Computed values

Task: estimate the B3PW91 result for Cu2ScGaO4 (P-3m1).
Answer: calculated energy band gap 2.46 eV

Task: estimate the PBE result for Sn3N4 (I-43d).
Answer: calculated energy band gap 0.25 eV
Measurements on Sn3N4 (γ, spinel, Fd-3m) find a band gap of 1.6 eV (direct, approximate).

Task: estimate the PBEsol result for C15 TaV₂.
Answer: density ρ 10.65 g/cm3, mean nearest-neighbour distance 2.642 angstrom, a 7.065 angstrom and avg. NN distance at the Ta site (16 neighbors) 2.962 angstrom
Measurements on it find a = 7.16 Å (MgCu2 type, neutron diffraction).

Q: What does LDA give for Fe1 Ni1 Pd1 Pt1 (P2/m, monoclinic)?
A: The DOS near E_F (about ±0.2 eV) is 1.099 states/eV per atom, the mean Fermi velocity ⟨v_F⟩ is 2.941 10⁵ m/s, the spin polarisation in the vicinity of the Fermi level is -60.50 % and the largest single-site spin moment (m_max) is 2.965 μ_B.

Task: estimate the PBEsol result for a two-dimensional (2D) nanosheet of ordered InSe₀.₅S₀.₅ (ΔL/L_0 = +4% along the in-plane direction orthogonal to a shortest lattice vector, other dimensions clamped) (remark: doubtful).
Answer: direction-averaged hole mass m_h (harmonic mean) 2.781 m0

Q: What does PBE+D3(BJ)-ATM give for ordered Sc₀.₅In₀.₅N (P4/mmm, tetragonal) (uniaxial [001] strain of +3%, laterally clamped)?
A: The strain energy is 9.059 meV atom⁻¹ and the tension-positive uniaxial stress is 7.563 GPa.

Q: What does rSCAN give for N2 Ru1 Ta1 (P3m1, trigonal) (at p = 10 GPa)?
A: The calculated energy band gap is 0.00 eV.

Task: estimate the LDA result for Al2 In1 N3 (P3m1, trigonal) (cell parameters taken from InGa₂N₃).
Answer: mean nearest-neighbour distance 1.933 angstrom and avg. NN distance at the Al site (4 neighbors) 1.950 angstrom

Task: estimate the LDA result for Ag1 Sb1 (Cmcm, orthorhombic).
Answer: density ρ 8.947 g/cm3, mean nearest-neighbour distance 2.803 angstrom, a 3.992 angstrom, lattice constant b 10.44 angstrom, unit-cell edge length c 4.093 angstrom and avg. NN distance at the Ag site (5 neighbors) 2.841 angstrom

Q: What does rigid-ion Morse (force field) give for ordered Mg₀.₅Zn₀.₅O (P-4m2, tetragonal) ((001) biaxial strain, ε = -1%)?
A: The mean atomic volume is 11.8 A^3/atom.

Task: estimate the LDA result for ordered ReS₀.₇₅SeTe₀.₂₅ (Cm, monoclinic).
Answer: DOS near E_F (about ±0.4 eV) 0.324 states/eV per atom

Task: estimate the PBE+D3(BJ) result for ordered WReS₁.₅Se₂.₅ (P3m1, trigonal).
Answer: formation energy -0.44 eV atom⁻¹

Task: estimate the SevenNet-l3i5 (machine-learned potential) result for ordered CuIn₀.₅Al₀.₅O₂ (P-3m1, trigonal) ((10-10) biaxial strain, ε = -1.5%).
Answer: strain energy 5.554 meV atom⁻¹ and average of the two in-plane principal stresses (tension taken as positive) -4.931 GPa

Q: What does PBE give for rutile germanium oxide (P4₂/mnm, tetragonal) (uniaxial [110] strain of +1.5%)?
A: The calculated lowest direct band-gap energy E_dir is 1.143 eV.
In the lab, unstrained GeO2 (rutile, P42/mnm) shows a band gap of 4.68 eV.

Q: What does SCAN give for VNb2CN2 (P3m1) (on the lattice of VW2CN2)?
A: The DOS near E_F (about ±0.2 eV) is 0.434 states/eV per atom.

Task: estimate the r2SCAN result for a two-dimensional (2D) nanosheet of Br1 Ga1 S1 (remark: without LO-TO splitting).
Answer: highest optical phonon frequency at Γ 360 cm-1

Q: What does GW (G0W0 from PBE) give for cinnabar-type HgSe (P3121) (+4.5% biaxial strain in the (10-10) plane)?
A: The calculated energy band gap is 1.22 eV.
When unstrained HgSe (F-43m) is measured, the band gap is 0.0 eV (zero-gap material).

Q: What does PBEsol give for Al1 Cu1 In1 (Amm2, orthorhombic) (uniaxial [100] strain of +1.5%)?
A: The DOS near E_F (about ±0.4 eV) is 0.341 states/eV per atom.

Q: What does r2SCAN give for Pb3 Pt1 Se2 Te2 (Pm, monoclinic)?
A: The avg. NN distance at the Pt site (6 neighbors) is 2.862 angstrom.

Q: What does PET-OMAD-S (machine-learned potential) give for Ta2SiGe (Pmm2)?
A: The G_H is 49.55 GPa, the modulus of elasticity (Hill average) is 135.9 GPa, the Poisson's ratio (Hill) is 0.372, the longitudinal sound velocity v_l (polycrystalline) is 4.505 km/s, the polycrystalline transverse sound velocity is 2.035 km/s and the Debye temperature Θ_D from the average sound velocity is 270.9 K.

Q: What does r2SCAN give for ordered Sn₀.₁₂₅Si₀.₈₇₅C (Cm, monoclinic) (at p = 3 GPa)?
A: The longest center-to-vertex distance in the Sn coordination polyhedron is 2.124 angstrom and the volumetric change is -1.367 %.

Task: estimate the LDA result for Bi1 Ge1 Sc1 Te4 (I-4m2, tetragonal) (uniaxial [001] strain of +3%, laterally clamped).
Answer: calculated energy band gap 0.00 eV

Q: What does PBE give for Cr1 Mo1 N2 (Cm, monoclinic) (remark: doubtful: it includes the strain energy of another functional's geometry)?
A: The formation energy is -0.43 eV atom⁻¹.

Q: What does LDA give for Fe1 H1 Se2 (Pnnm, orthorhombic) ((100) biaxial strain, ε = +1.5%)?
A: The longest center-to-vertex distance in the Se coordination polyhedron is 1.700 angstrom and the strain along the (100) plane normal is -1.427 %.

Q: What does GFN1-xTB (tight binding) give for SnSi5Ge6 (Pmm2)?
A: The lowest zone-centre optic mode frequency (negative when imaginary) is 42.18 cm-1.

Task: estimate the PET-MAD-S 1.6 (machine-learned potential) result for C1 Nb4 S3 (P3m1, trigonal).
Answer: bulk modulus B 180 GPa

Task: estimate the LDA result for ilmenite cadmium metastannate (R-3, rhombohedral).
Answer: calculated lowest direct band-gap energy E_dir 1.285 eV
In the lab, it shows a band gap of 3.07 eV (ilmenite).

Q: What does PBE+D3(BJ) give for C1 Ge2 O2 (I-4m2, tetragonal) ((001) biaxial strain, ε = +1%)?
A: The static k value is 9.4.

Q: What does PBEsol give for CdZnSe2 (P3m1) (+3% shear strain between [1-100] and [0001])?
A: The strain energy is 1.199 meV atom⁻¹ and the shear component of the stress tensor is 0.506 GPa.

Task: estimate the LDA result for LiH₂AlCO₅ (Imma, orthorhombic).
Answer: mean atomic volume 8.7 A^3/atom

Task: estimate the WC result for manganese monotelluride (MnTe) (P6₃/mmc, hexagonal) (at p = 1 GPa) (remark: doubtful).
Answer: DOS near E_F (about ±0.2 eV) 0.398 states/eV per atom

Q: What does LDA give for Ge2 Te5 Y2 (P-3m1, trigonal)?
A: The calculated energy band gap is 0.87 eV.